At the DFT-r2SCAN level, Ac5Am in Cmmm shows an electrons per atom (filled shells, Am 5f) of 6.7 and a band centre from the Fermi level (filled shells, Am 5f) of -0.86 eV.

At the DFT-r2SCAN level, Co2 La3 Sn7 in Cmmm shows an electrons per atom (filled shells, La 5d) of 2.3, a band centre from the Fermi level (filled shells, La 5d) of -2.35 eV, an electrons per atom (filled shells, La 4f) of 0.2, a band centre from the Fermi level (filled shells, La 4f) of -1.36 eV, an electrons per atom (filled shells, Co 3d) of 8.0 and a band centre from the Fermi level (filled shells, Co 3d) of -1.59 eV.